1. CaMoN<sub>2</sub> in P6<sub>3</sub>/mmc: r²SCAN unsigned quadrupole coupling constant (QCC) of Mo 2.67 MHz, highest NQR transition frequency for Mo 0.801 MHz, zz component of the N electric-field-gradient tensor in its principal axis system -2.43 ×10²¹ V/m², η of the EFG at N 0.00, unsigned quadrupole coupling constant (QCC) of N 1.20 MHz, highest NQR transition frequency for N 0.899 MHz